Calculated properties

- wurtzite AlN (P6₃mc), neutral interstitial H atom (Hᵢ), periodic cell with 48 atoms: PBE+D3 net magnetic moment of the simulation cell (spin only) 1 Bohr magnetons, maximum site-projected spin moment 0.103 Bohr magnetons
- Te (P3₁21), (0001) surface, film 6.0 angstroms in thickness: DFT (PBE) E_vac − E_CBM 5.42 eV; vs measured: Te (P3121): electron affinity 4.6 eV
- rutile TiO₂ (P4₂/mnm): PBE0 calculated maximum gap around the Fermi energy 4.147 eV, calculated energy of the lowest unoccupied state relative to the highest occupied state 4.147 eV; vs measured: band gap 3.0 eV (rutile)
- CoNi₄Si₁₀ (Immm), substitutional Zn on the Ni site (Zn(Ni)) (site 2 of 2), 1 in every 8 substituted: MACE-MPA-0 (machine-learned potential) ΔE_sub 3.12 eV
- Hf₂ZrTiWN₅ (Imm2): DFT (LDA) D(E) averaged from about 0.4 eV below to about 0.4 eV above EF 0.383 states/eV per atom
- Nb₅CrGa₂ (P4̄m2): vdW-DF total magnetic moment per atom 0.20 μ_B/atom
- PbSn₂O₃ (P2₁/m), substitutional Bi on the Sn site (Bi(Sn)) (site 2 of 2), 1 in every 8 substituted: PBE+D3(BJ) ΔE_sub 1.30 eV
- Ti2W2Cu (Cm), neutral W vacancy (site 2 of 2), 25-atom cell: optB88-vdW D(E) averaged from about 0.4 eV below to about 0.4 eV above EF 1.054 states/eV per atom
- TaNbAsP (Imm2), (010) surface, 6.8 Å film: DFT (PBE) avg. NN distance rNN 2.522 angstrom, extent of the slab's atomic coordinates along the surface normal 5.645 angstrom, separation of the closest pair of atoms 2.476 angstrom
- Ni2Cu3Al5 (Cm), (010) surface, 8.0 Å film: DFT (r2SCAN) work function φ 4.81 eV
- ordered Sn₀.₂₅Si₀.₇₅C (R3m), (112̄0) surface, film 6.4 angstroms in thickness: HSEsol calculated direct band gap 1.439 eV
- alpha-cristobalite GeO2 (P41212), (001) surface, 12.6 Å film: DFT (r2SCAN) E_vac − E_CBM 5.65 eV